Compound  Symmetry  System  Theory  Atomic volume [Å³ per atom]
K$_{2}$SrSnS$_{4}$  I$\bar{4}$2m  -3% equibiaxial strain in (001)  DFT-PBEsol  24.7
Ag$_{3}$Al$_{5}$  P2/m  -  rev-vdW-DF2  16.7